{"formula": "zinc-blende AlAs", "case": "Au interstitial (Auᵢ)", "xc": "DD-RSH-CAM", "Au–Al nearest-neighbour bond length for charge +1 [Å]": 2.51, "Au–Al nearest-neighbour bond length for charge 0 [Å]": 2.49, "Au–Al nearest-neighbour bond length for charge -1 [Å]": 2.49}
{"formula": "isolated neutral Kr–Pb diatomic system", "case": "lowest-energy state found, with respect to the isolated atoms", "xc": "scalar-relativistic Hartree-Fock", "remark": "not checked against measurements", "interatomic potential at 0.35 Å [eV]": 10094.1, "interatomic potential at 0.4 Å [eV]": 6981.2, "interatomic potential at 0.45 Å [eV]": 4920.6, "interatomic potential at 0.5 Å [eV]": 3508.7, "interatomic potential at 0.6 Å [eV]": 1912.0, "interatomic potential at 0.7 Å [eV]": 1127.5}
{"formula": "Si0.5Ge0.5(100)-(2×1), with one H on each dimer atom", "case": "etch step (*Si)2Ge(OH)2 + H2O(g) → (*Si)Ge(OH)3 + *SiH (H2O breaking the Ge-Si back bond; once the site has reacted with 1 H2O), at the Ge that starts bonded to O at 1.79, O at 1.80, Si at 2.40 and Si at 2.41 Å, whose 2.41 Å bond breaks, 1.22 nm² cell", "xc": "HSE06-D3(BJ)//r²SCAN+rVV10 with a CCSD(T) cluster correction", "remark": "r2SCAN+rVV10 missed its lab check on barriers; one random arrangement of the alloy", "activation barrier relative to the adsorbed reactants [eV]": 1.87, "saddle-point energy relative to the separated-reactant asymptote [eV]": 1.42, "E_a,rev [eV]": 1.44}
{"formula": "amorphous indium gallium zinc oxide with an atomic ratio of In:Ga:Zn = 1:3:2", "case": "Ga atom (neighbours O at 1.81, 1.82 and 1.84 Å; H at 1.69 Å; nearest metal Ga at 2.99 Å; 1.69 Å from the defect) at an O vacancy holding one H (charge +1; as H on metal; the missing O was bonded to 3 Ga; nearest metals Ga at 1.7 Å, Ga at 1.9 Å, Ga at 2.0 Å, Zn at 3.5 Å and Zn at 3.5 Å)", "xc": "LAK on r²SCAN geometries", "remark": "such values missed their lab check; a learned potential made the glass", "NQCC C_Q for Ga-71 [MHz]": 22.6, "asymmetry parameter η of the electric field gradient tensor": 0.64}
{"formula": "the intermediate in the aqueous cleavage of the In-O bond of In(OH)F(H2O)-OIn(OH)2(H2O) (a cluster model of In2O3) by F⁻", "case": "3 further explicit waters, etchant at 1 mol/L, a path on which the metal first binds the new group; at this point: with the bond whole and a new group other than water on the metal", "xc": "B3LYP-D4/C-PCM", "In(central)–O(leaving) bond length [Å]": 2.187}
{"formula": "dissociative electron attachment to gas-phase Pd(OAc) giving Pd⁻ + OAc", "xc": "B2GP-PLYP-D3(BJ)//ωB97X-D3(BJ)", "remark": "not checked against measurements", "thermochemical threshold E_th(0 K) [eV]": 2.33}
{"formula": "the (-201) twin boundary in monoclinic ZrO2", "xc": "r²SCAN", "remark": "not checked against measurements", "γ_GB [J/m²]": 1.466, "grain-boundary free volume per unit area [Å]": 0.55}
{"formula": "intermediate in the aqueous cleavage of the Si-H bond of SiF3-H by OH⁻", "case": "3 further explicit waters, etchant at 1 mol/L, associative path; at this point: adduct", "xc": "B3LYP-D4/C-PCM", "Si(central)–H(leaving) bond length [Å]": 1.479, "silicon–oxygen distance in the new bond [Å]": 1.670, "entering group–reaction centre–leaving group bond angle [deg]": 125}